Computed values

| formula | case | method | remark | interatomic distance from Se averaged over its first nearest neighbors (1NN) [Å] | shortest bond length around Se [Å] | longest first-neighbour distance around the selenium atom [Å] | displacement of the Se atom from its ideal lattice site [Å] | mean nearest-neighbour distance at the substitution site in the pristine host [Å] |
|---|---|---|---|---|---|---|---|---|
| Se-doped In<sub>2</sub>O<sub>3</sub> (Ia-3, 4.17% of O sites substituted, 1.9×10²¹ cm⁻³) | periodic array of neutral dopants, at the undoped r2SCAN lattice, site symmetry 1 | DFT-r2SCAN | not checked against measurements | 2.488 | 2.407 | 2.569 | 0.27 | 2.188 |